With r2SCAN meta-GGA, we obtain for the rhodium boride RhB₂ [No. 59] a computed band gap of 0.0 eV.
Calculations on the niobium platinum sulfide NbPt₃S₈ [No. 164] ((0001) in-plane biaxial strain of +3.6%) with r2SCAN+D3(BJ) yield a computed band gap of 0.0 eV.